Simulation summary

When Co$_2$PtPdSi$_2$ (space group P$\bar{4}$m2) is calculated with DFT-LDA, the energy of formation is -0.51 eV per atom.
We ran DFT (PBEsol) on TaPt$_2$Cu (space group P4/mmm) and found that its energy of formation is -0.49 eV per atom.